Calculated properties

Crystal	Symmetry	Case	Functional	Remark	Result	expt.
B2 nickel monoaluminide	-	at 300 K	r2SCAN	metallic, and in good metals electrons carry most of the heat; the lattice part leaves out scattering by electrons, so may be too high	electronic thermal conductivity LσT at 300 K (Wiedemann–Franz) 130 W m-1 K-1; lattice thermal conductivity (k_L) 19 W m-1 K-1; lattice thermal conductivity κ_l in the absence of isotopic disorder 19 W m-1 K-1; lattice thermal conductivity κ_L for 100 nm grains 12 W m-1 K-1; phononic thermal diffusivity 5.9 mm²/s; heat capacity at constant volume (C_v) 3.13 MJ/(m³ K); heat-capacity-weighted anharmonic linewidth (% of frequency) 1.4	thermal conductivity 76 W/(m K) (B2, 298 K)
niobium iron antimonide half-Heusler	-	at 300 K	r2SCAN	-	median mean free path Λ of thermal energy carriers 54 nm; median v_g (heat carriers) 3.1 km s⁻¹; median relaxation time τ of the heat carriers 15 ps	-
Ba2 Ge1 S5 Y1	No. 36	electrons	r2SCAN + SOC	The undoped crystal's own electrons and holes change the coefficient by 10 μV/K or more up to 10²⁰ per cm³ at 300 K, up to 10²¹ at 600 K and up to 10²¹ at 900 K, and the second set's often at heavier doping and lower temperature too. Those values, of which some even have their sign reversed, hang on the overlap, and on giving electrons and holes the same relaxation time. r2SCAN can close a real gap. HSE06 gives these bands no gap	S at carrier concentration 1e+18 cm⁻³ and T = 900 K 0 uV/K; S at carrier concentration 1e+19 cm⁻³ and T = 900 K 0 uV/K; S at carrier concentration 1e+20 cm⁻³ and T = 900 K 1 uV/K; S at carrier concentration 1e+21 cm⁻³ and T = 900 K 5 uV/K	-
Cu2Ti3O8	C2/m	-	r2SCAN	-	mean phonon frequency ⟨ω⟩ for Cu atoms 186 cm-1; mean phonon frequency ⟨ω⟩ for Ti atoms 280 cm-1; mean phonon frequency ⟨ω⟩ for O atoms 445 cm-1	-